r2SCAN+SOC gives Ga_Zr⁰ in GaNi₄Zr (space group F4̄3m) (24-atom cell, from the pure elements) a ΔEf of 1.82 eV.

GGA-PBEsol gives Ni substituting for Pt (site 2 of 2) in FeRh5Pt4 (space group P4/mmm) (25% Ni) (remark: not the ground state) a mean density of states in a window of roughly ±0.4 eV centred on EF of 1.477 states/eV per atom, a spin polarisation in the vicinity of the Fermi level of 3.57 %, a net magnetic moment of the simulation cell (spin only) of 2.187 Bohr magnetons and a largest local magnetic moment (spin contribution) of 2.384 Bohr magnetons.

r²SCAN gives UGe₃ (1 1 1) (space group Pm3̄m) (9.6 Å film) a surface energy per unit area of 1.21 J/m^2.

r2SCAN+rVV10 predicts that super-Cmcm indium antimonide (1 1 0) (4.3 Å film) (remark: doubtful: the cells may differ in a second way, such as a distortion that only some of them made, so their differences needn't come from the stated change) has a mean density of states in a window of roughly ±0.2 eV centred on EF of 0.486 states/eV per atom.

GGA-PBEsol gives Li substituting for Pd in Fe2RhPd (space group P4/mmm) (1 in 8) a lattice parameter along the a axis of 2.685 angstrom, a cell length c of 7.101 angstrom, a doped-site bond distance d_avg, averaged over the 12 nearest neighbours of 2.647 angstrom and an atomic volume change ΔΩ/Ω0 of -0.684 %.

HSE gives Cᵢ⁰ in BiZr (space group P2₁3) (32-atom cell, Zr-rich) (remark: doubtful: it includes the strain energy of another functional's geometry) a ΔEf of 1.38 eV.

PET-OMat-S (machine-learned potential) gives MgLa12In3 (space group P4/mmm) a bulk modulus of 34 GPa.

MACE-MPA-0 (machine-learned potential) predicts that As substituting for S (next to 1 Ag and 3 In) in AgInS2 (space group Pmn21) (1 in 16) has an energy of substitution of 0.51 eV.